Computed values

GaAlTeS in P3m1, -0.8% biaxial strain in the (0001) plane by r²SCAN+D3(BJ) -> energy relative to the unstrained cell 1.283 meV/atom, mean in-plane stress, positive in tension -0.951 GPa
MoTi₃ in Immm, No. 71 by DFT (PBEsol) -> bulk modulus 138 GPa
Bi₂GeS in I-42d, No. 122, lattice parameters set to Tl₂GeS values by hybrid DFT (HSE06) -> density of states within about 0.2 eV of the Fermi level 0.414 states/eV per atom
Ti₄SiSn in C2/m, No. 12 by DFT (r2SCAN) -> phonon-limited resistivity at 300 K 57.0 μΩ cm
LiYAuAl in F-43m by M06-SX -> calculated band gap 0.40 eV
K₂Rb₄OTe₂ in I4/mmm, No. 139 by DFT (r2SCAN) -> volume 36.5 Å³ per atom
Sn5Te in C2/m by DFT (PBEsol) -> calculated band gap 0.00 eV
CsRbNaAlH6 in F-43m, -0.5% biaxial strain in the (001) plane by AM05 -> energy relative to the unstrained cell 0.108 meV/atom, mean in-plane stress, positive in tension -0.226 GPa
GdGaO3 in C2/m by HISS (remark: doubtful) -> hole mass (harmonic mean over directions) 2.300 m_e
AlRbSbH in R3m, No. 160 by DFT (PBEsol) (remark: doubtful) -> electron effective mass 0.38 electron masses
Ga₃Co₂Mn in P4/mmm, No. 123 by PBEsol+SOC -> density of states within about 0.2 eV of the Fermi level 0.454 states/eV per atom, largest spin moment on one atom 2.628 μB, largest orbital moment on one atom, in size 0.013 μB
Al₄InSbAs₄ in Imm2, No. 44, +1.5% isotropic strain within the (001) plane by DFT (PBEsol) (remark: doubtful) -> static dielectric constant 13.4
SnInLaSc in F-43m, No. 216 by LDA (VWN) -> density of states within about 0.2 eV of the Fermi level 1.049 states/eV per atom, mean Fermi velocity 3.167 10⁵ m/s
Sc₃Se₂S in Immm, No. 71, +1% uniaxial strain parallel to [001] by MS0 -> volume 19.9 Å³ per atom
Ga₈P₇As in R3m, No. 160 by PET-OMAD-S (machine-learned potential) -> mean lattice thermal conductivity at 300 K 37.74 W/(m K), lattice thermal conductivity across the c axis at 300 K 42.75 W/(m K), lattice thermal conductivity along the c axis at 300 K 27.71 W/(m K), mean lattice thermal conductivity at 300 K with a single isotope of each element 39.59 W/(m K)
Pd₈CuCo in Cmmm, No. 65 by DFT (r2SCAN) -> lowest optical phonon at the zone centre (negative if imaginary) 84.78 cm⁻¹